DFT results

Task: estimate the rVV10 result for a sheet of Zr2SeTe3 in P-3m1 (2 layers).
Answer: cleavage energy 0.43 J/m²